Simulation summary

At the GGA-PBEsol level, ordered PbSn2Zn0.5Hg0.5Se4 (#12) shows a near-Fermi-level density of states (DOS, window half-width ≈ 0.4 eV) of 0.252 states/eV per atom.